SrHfRu4Si4 (space group C2/m), +1.6% biaxial strain in the (010) plane
functional: RPBE
density of electronic states g(E) within roughly 0.2 eV on either side of the Fermi level: 0.503 states/eV per atom

NiCuSe2S2 (space group P2/m), +0.5% uniaxial strain along [001]
functional: optB88-vdW
density of electronic states g(E) within roughly 0.2 eV on either side of the Fermi level: 0.542 states/eV per atom

SnBiF (space group P-6m2), on the lattice of SnSbF
functional: rVV10
density of electronic states g(E) within roughly 0.2 eV on either side of the Fermi level: 0.455 states/eV per atom
mean carrier speed at the Fermi energy: 7.465 10⁵ m/s

TaAl2 (space group Cmmm)
functional: AM05
density of electronic states g(E) within roughly 0.2 eV on either side of the Fermi level: 0.460 states/eV per atom

Ge3C (space group P-4m2)
functional: GGA-PBEsol
density of electronic states g(E) within roughly 0.2 eV on either side of the Fermi level: 0.118 states/eV per atom

strontium mercury silicide SrHg2Si2 (space group No. 139)
functional: PBE+D3(BJ)
density of electronic states g(E) within roughly 0.2 eV on either side of the Fermi level: 0.203 states/eV per atom

titanium silicide TiSi (space group No. 65), -1.2% axial strain in the [001] direction
functional: r²SCAN
density of electronic states g(E) within roughly 0.2 eV on either side of the Fermi level: 0.518 states/eV per atom
mean carrier speed at the Fermi energy: 4.940 10⁵ m/s

CoCu (space group P63/mmc), +0.5% biaxial strain in the (0001) plane
functional: revTPSS
density of electronic states g(E) within roughly 0.2 eV on either side of the Fermi level: 0.730 states/eV per atom
mean carrier speed at the Fermi energy: 4.032 10⁵ m/s
spin polarization near the Fermi level: -56.19 %
largest local spin magnetic moment μ_spin: 1.609 μ_B

antiperovskite Ti3TlC, at the lattice parameters of Ti3AlC
functional: MS2
density of electronic states g(E) within roughly 0.2 eV on either side of the Fermi level: 0.726 states/eV per atom

In3N2P (space group No. 156)
functional: GGA-PBEsol
density of electronic states g(E) within roughly 0.2 eV on either side of the Fermi level: 0.124 states/eV per atom
free-carrier plasma energy in the ab plane: 2.016 eV
ρ_0λ averaged over transport directions: 66.67 10⁻¹⁶ Ω m²
in-plane ρλ product: 54.17 10⁻¹⁶ Ω m²

Co-Ag-Cu compound CoAg3Cu2 (space group No. 99), at 4.5 GPa
functional: DFT-LDA
density of electronic states g(E) within roughly 0.2 eV on either side of the Fermi level: 0.803 states/eV per atom
spin polarization near the Fermi level: -62.02 %
largest local spin magnetic moment μ_spin: 1.516 μ_B

VTiCN (space group No. 160), +1.2% axial strain in the [0001] direction
functional: GGA-PBE
density of electronic states g(E) within roughly 0.2 eV on either side of the Fermi level: 0.428 states/eV per atom
mean carrier speed at the Fermi energy: 4.140 10⁵ m/s

ReSSe (space group No. 160)
functional: optB88-vdW
density of electronic states g(E) within roughly 0.2 eV on either side of the Fermi level: 0.972 states/eV per atom
mean carrier speed at the Fermi energy: 2.426 10⁵ m/s
shear modulus (VRH average): 18.11 GPa
Young's modulus (Voigt–Reuss–Hill average): 47.16 GPa
C11: 74.92 GPa
C12: 13.87 GPa

aluminum telluride Al2Te3 (space group No. 164), -1.2% axial strain in the [11-20] direction
functional: PBE+D3(BJ)
density of electronic states g(E) within roughly 0.2 eV on either side of the Fermi level: 0.353 states/eV per atom
strain energy E_s: 0.910 meV per atom
uniaxial stress σ (positive in tension): -0.856 GPa

Mn-Al compound Mn3Al (space group No. 139)
functional: optB86b-vdW
density of electronic states g(E) within roughly 0.2 eV on either side of the Fermi level: 0.994 states/eV per atom
mean carrier speed at the Fermi energy: 2.510 10⁵ m/s
spin polarization near the Fermi level: -47.85 %
largest local spin magnetic moment μ_spin: 2.450 μ_B

platinum antimonide Pt2Sb (space group No. 129)
functional: TPSS
density of electronic states g(E) within roughly 0.2 eV on either side of the Fermi level: 0.468 states/eV per atom

tungsten molybdenum chromium carbide W2MoCrC4 (space group No. 25), -1.5% (001) biaxial strain, out-of-plane dimension fixed
functional: GGA-PBEsol
density of electronic states g(E) within roughly 0.2 eV on either side of the Fermi level: 0.212 states/eV per atom
strain energy E_s: 14.14 meV per atom
direction-averaged in-plane stress σ_ip (positive for tension): -15.74 GPa

GaBSb2 (space group No. 156)
functional: revPBE
density of electronic states g(E) within roughly 0.2 eV on either side of the Fermi level: 0.068 states/eV per atom

beryllium telluride BeTe (space group No. 225)
functional: WC
density of electronic states g(E) within roughly 0.2 eV on either side of the Fermi level: 0.296 states/eV per atom
mean carrier speed at the Fermi energy: 6.862 10⁵ m/s

vanadium tin selenide VSnSe4 (space group No. 164)
functional: r²SCAN+rVV10
density of electronic states g(E) within roughly 0.2 eV on either side of the Fermi level: 0.440 states/eV per atom
spin polarization near the Fermi level: 71.27 %
largest local spin magnetic moment μ_spin: 1.526 μ_B

SbB3P4 (space group R3m), at 3 GPa
functional: GFN1-xTB (tight binding)
density of electronic states g(E) within roughly 0.2 eV on either side of the Fermi level: 0.173 states/eV per atom

Mo-Ru-Co compound Mo3Ru6Co (space group No. 156), (0001) plane strained biaxially by -2.25%
functional: r²SCAN
density of electronic states g(E) within roughly 0.2 eV on either side of the Fermi level: 0.886 states/eV per atom
spin polarization near the Fermi level: 2.41 %
largest local spin magnetic moment μ_spin: 1.790 μ_B

Cu3Sn (space group Fm-3m), on the lattice of Ni3Sn
functional: GGA-PBE
density of electronic states g(E) within roughly 0.2 eV on either side of the Fermi level: 0.197 states/eV per atom
mean carrier speed at the Fermi energy: 12.98 10⁵ m/s

vanadium tantalum niobium nitride VTa2NbN4 (space group No. 156), at 1.5 GPa
functional: r²SCAN+rVV10
density of electronic states g(E) within roughly 0.2 eV on either side of the Fermi level: 0.307 states/eV per atom

ordered HgS0.5Te0.5 (space group No. 160)
functional: r²SCAN
density of electronic states g(E) within roughly 0.2 eV on either side of the Fermi level: 0.044 states/eV per atom

LiMg7 (space group P-6m2), +1% biaxial strain in the (0001) plane
functional: r²SCAN
density of electronic states g(E) within roughly 0.2 eV on either side of the Fermi level: 0.342 states/eV per atom
strain energy E_s: 1.277 meV per atom
direction-averaged in-plane stress σ_ip (positive for tension): 0.910 GPa

WN (space group P63mc)
functional: GGA-PBEsol
density of electronic states g(E) within roughly 0.2 eV on either side of the Fermi level: 0.686 states/eV per atom
shear modulus (VRH average): 76.86 GPa
Young's modulus (Voigt–Reuss–Hill average): 213.6 GPa
C11: 383.9 GPa
C12: 257.1 GPa
C13: 254.8 GPa
measured: WN (phase not stated): Young's modulus = 390 GPa (single crystal)

CuZr (space group Cm), -0.5% biaxial strain in the (001) plane
functional: GGA-PBEsol
density of electronic states g(E) within roughly 0.2 eV on either side of the Fermi level: 0.986 states/eV per atom

Cu-Zn compound Cu6Zn (space group No. 166)
functional: GGA-PBE
density of electronic states g(E) within roughly 0.2 eV on either side of the Fermi level: 0.283 states/eV per atom

scandium yttrium nitride Sc2YN3 (space group No. 164)
functional: GGA-PBEsol
density of electronic states g(E) within roughly 0.2 eV on either side of the Fermi level: 0.028 states/eV per atom

Li-Pt compound LiPt (space group No. 221)
functional: r²SCAN
density of electronic states g(E) within roughly 0.2 eV on either side of the Fermi level: 0.325 states/eV per atom
mean carrier speed at the Fermi energy: 10.89 10⁵ m/s
shear modulus (VRH average): 48.21 GPa
Young's modulus (Voigt–Reuss–Hill average): 127.8 GPa
C11: 157.7 GPa
C12: 104.6 GPa

rock-salt HfN
functional: GGA-PBEsol
density of electronic states g(E) within roughly 0.2 eV on either side of the Fermi level: 0.302 states/eV per atom
mean carrier speed at the Fermi energy: 10.99 10⁵ m/s